Q: What does harmonic transition-state theory on optB88-vdW//rev-vdW-DF2 give for the reaction Ir(C2H4)2(acac)* → Ir(CH3C(O)CC(CH3)O)(C2H4)2* + H* on Ir(111) precovered with 11.2 Al per nm² (1.61 nm² cell, acac: acetylacetonate) (remark: the same calculation in rev-vdW-DF2 missed its lab check on clean surfaces' barriers; the barrier may be too high, as the path starts above the reactants' lowest state; the surface itself rearranges; the search may have missed a lower arrangement of the layer; may be too fast, as any rise to the separated fragments isn't counted)?
A: The log10 of the reactive sticking probability at 300 °C is 0.0.

Task: estimate the harmonic transition-state theory on RPBE//rev-vdW-DF2 result for chd* → cyclo[CH2CHCHCHCHCH]* + H* on the (0001) facet of Ru precovered with 5.9 Cl per square nanometre (1.02 nm² cell, chd: 1,3-cyclohexadiene) (remark: any barrier to entering the layer is left out).
Answer: log10 γ (reaction probability per gas-phase collision with the surface, no blocking by the layer, 300 °C) -16.7

Q: What does harmonic transition-state theory on optB88-vdW//rev-vdW-DF2 give for H2O(a) → OH(a) + H(a) on the Mo(321) surface with a preadsorbed bromine density of 7.2 atoms/nm² (A = 1.11 nm²) (remark: the same calculation in rev-vdW-DF2 missed its lab check on clean surfaces' barriers; any barrier to entering the layer is left out)?
A: The log10 γ (reaction probability per gas-phase collision with the surface, no blocking by the layer, 300 °C) is -0.9.

Task: estimate the harmonic transition-state theory on r2SCAN+rVV10//rev-vdW-DF2 result for the reaction Rh(cod)(Cp)* → Rh(cyclo[CH2CH2CHCHCH2CHCHCH])(Cp)* + H* on Rh(211) precovered with 7.9 NH per nm² (1.78 nm² cell, cod: 1,5-cyclooctadiene) (remark: the same calculation in rev-vdW-DF2 missed its lab check on clean surfaces' barriers; any barrier to entering the layer is left out; the slab's lower magnetic state isn't used; may be too fast, as any rise to the separated fragments isn't counted).
Answer: log10 γ (reaction probability per gas-phase collision with the surface, no blocking by the layer, 300 °C) -4.0